Crystal & Case & Method & Remark & Shortest bond length Al-N [Å] & Longest bond length Al-N [Å] & Bond length Al-N (to the adsorbate) [Å] \\
\hline
AlN(10-10) (clean surface) & surface Al atom (bonded to 3 N, and to N of the adsorbate; level with the adsorbate-free surface's top heavy atom; one of 2 alike) beside intact adsorbed SiH(NMe2)3, surface concentration Γ = 1.08 nm⁻² & r2SCAN+rVV10 & at best metastable, as a reacted form is lower & 1.80 & 1.88 & 2.11 \\